DFT results

1. FeCo2Sn (P4/mmm), -0.8% biaxial strain in the (001) plane: r2SCAN N(E) within ~0.2 eV of E$_{F}$ 0.258 states/eV per atom, mean Fermi speed 6.315 10⁵ m/s, spin polarization P close to the Fermi level 12.99 %, largest atomic spin magnetic moment 3.149 Bohr magnetons, E$_{strain}$ 1.389 meV per atom, ⟨σ$_{∥}$⟩ (tension positive) -1.956 GPa
2. tetragonal YC$_{2}$ (I4/mmm), +3.6% shear strain between [100] and [001]: vdW-DF N(E) within ~0.2 eV of E$_{F}$ 0.260 states/eV per atom, mean Fermi speed 9.119 10⁵ m/s
3. orthorhombic WCo$_{5}$Pd$_{2}$ (Fmmm): LDA N(E) within ~0.2 eV of E$_{F}$ 1.301 states/eV per atom, spin polarization P close to the Fermi level -47.12 %, largest atomic spin magnetic moment 1.002 Bohr magnetons
4. Nb2Mo3 (R-3m): HSE06 N(E) within ~0.2 eV of E$_{F}$ 0.421 states/eV per atom
5. RuRhCo4 (C2/m): HSE06 (remark: doubtful: the cells may be in different spin or electronic states, so their differences needn't come from the stated change) N(E) within ~0.2 eV of E$_{F}$ 0.308 states/eV per atom, spin polarization P close to the Fermi level -11.59 %, largest atomic spin magnetic moment 2.235 Bohr magnetons
6. trigonal In$_{3}$BN$_{2}$P$_{2}$ (P3m1), -1.2% biaxial strain in the (0001) plane: LDA N(E) within ~0.2 eV of E$_{F}$ 0.106 states/eV per atom
7. tetragonal V$_{2}$PdSi$_{2}$ (P4/mbm): PBEsol N(E) within ~0.2 eV of E$_{F}$ 0.840 states/eV per atom
8. tetragonal ordered Ta$_{0.1}$Nb$_{0.9}$ (P4/mmm): PBEsol N(E) within ~0.2 eV of E$_{F}$ 1.533 states/eV per atom
9. rhombohedral Fe$_{3}$C (R-3c): PBEsol N(E) within ~0.2 eV of E$_{F}$ 0.842 states/eV per atom, spin polarization P close to the Fermi level -43.97 %, largest atomic spin magnetic moment 1.777 Bohr magnetons
10. Al2Ga2N3As (P3m1), -2.4% uniaxial strain along [0001]: HSE06 N(E) within ~0.2 eV of E$_{F}$ 0.053 states/eV per atom
11. orthorhombic IrRhNiAg (Cmm2): HSE12s N(E) within ~0.2 eV of E$_{F}$ 0.432 states/eV per atom, spin polarization P close to the Fermi level -25.84 %, largest atomic spin magnetic moment 1.482 Bohr magnetons
12. tetragonal C (I4/mmm): LDA (VWN) N(E) within ~0.2 eV of E$_{F}$ 0.435 states/eV per atom, mean Fermi speed 7.461 10⁵ m/s
13. tetragonal Fe$_{4}$CoPd$_{2}$Ni (I4/mmm), +2.4% biaxial strain in the (001) plane: r2SCAN N(E) within ~0.2 eV of E$_{F}$ 0.824 states/eV per atom, spin polarization P close to the Fermi level -71.55 %, largest atomic spin magnetic moment 3.200 Bohr magnetons, element-resolved orbital moment for the most magnetic element 0.062 Bohr magnetons, E$_{strain}$ 5.536 meV per atom, ⟨σ$_{∥}$⟩ (tension positive) 3.067 GPa
14. tetragonal BaIrPb (P4/nmm): BLYP N(E) within ~0.2 eV of E$_{F}$ 0.734 states/eV per atom
15. BaPdSiGe₂ (I4mm, No. 107), +2.25% equibiaxial strain in (001), other strain components zero: v2-sregTM N(E) within ~0.2 eV of E$_{F}$ 0.411 states/eV per atom
16. rhombohedral Mo$_{2}$RuCo$_{3}$ (R-3m): r2SCAN (remark: doubtful: the cells may be in different spin or electronic states, so their differences needn't come from the stated change) N(E) within ~0.2 eV of E$_{F}$ 0.877 states/eV per atom
17. orthorhombic Ti$_{2}$ZnGa$_{3}$ (Cmmm), -1.5% uniaxial strain along [100]: OFR2 N(E) within ~0.2 eV of E$_{F}$ 0.425 states/eV per atom
18. tetragonal YUO$_{4}$ (P4/mmm), +2.4% biaxial strain in the (001) plane, other dimensions held: r2SCAN (remark: doubtful) N(E) within ~0.2 eV of E$_{F}$ 0.196 states/eV per atom, spin polarization P close to the Fermi level 100 %
19. tetragonal TaRh$_{2}$Al$_{5}$ (I4/mmm): HSE06 N(E) within ~0.2 eV of E$_{F}$ 0.116 states/eV per atom, Voigt–Reuss–Hill shear modulus 103.2 GPa, Young's modulus (Voigt–Reuss–Hill average) 255.7 GPa, elastic stiffness constant C$_{11}$ 291.9 GPa, elastic stiffness constant C$_{12}$ 99.23 GPa, elastic stiffness constant C$_{13}$ 105.7 GPa
20. orthorhombic Y$_{3}$SiN (Cmcm), +0.5% biaxial strain in the (001) plane: r2SCAN N(E) within ~0.2 eV of E$_{F}$ 0.812 states/eV per atom, E$_{strain}$ 0.538 meV per atom, ⟨σ$_{∥}$⟩ (tension positive) 0.833 GPa
21. monoclinic NiPtAu$_{2}$Ag$_{4}$ (Pm), +3% biaxial strain in the (001) plane, other dimensions held: PBEsol N(E) within ~0.2 eV of E$_{F}$ 0.514 states/eV per atom, E$_{strain}$ 28.69 meV per atom, ⟨σ$_{∥}$⟩ (tension positive) 8.911 GPa
22. tetragonal La$_{2}$RhNiB$_{2}$N$_{2}$ (P-4m2): SCAN N(E) within ~0.2 eV of E$_{F}$ 0.273 states/eV per atom
23. rhombohedral TaS$_{2}$ (R-3m), +2.25% shear strain between [11-20] and [0001]: HSE06+D3(BJ) N(E) within ~0.2 eV of E$_{F}$ 0.383 states/eV per atom, mean Fermi speed 6.793 10⁵ m/s
24. ZrRhCuIn (F-43m): r2SCAN N(E) within ~0.2 eV of E$_{F}$ 0.681 states/eV per atom, mean Fermi speed 3.796 10⁵ m/s